Simulation summary

ferroelectric o-phase (Pca21) Hf₀.₅Zr₀.₅O₂ (001) layer between two grounded W (110) contacts, 8 cation planes thick, ordered alloy, bcc W strained to fit the film, single domain, polarization counted from cubic fluorite, with Ge in place of all the outermost cations at its top interface, polarized toward the top interface, at the interface that the polarization points away from / r2SCAN+rVV10 (remark: not checked against measurements; an interface reacted) / areal number density of film O to electrode W contacts 18.9 per nm² / length of the shortest contact between oxygen in the film and tungsten in the electrode 2.07 angstrom / average O–W contact length (O in the film, W in the electrode) 2.18 angstrom / areal number density of film Zr to electrode W contacts 13.9 per nm² / length of the shortest contact between zirconium in the film and tungsten in the electrode 2.93 angstrom / average Zr–W contact length (Zr in the film, W in the electrode) 3.40 angstrom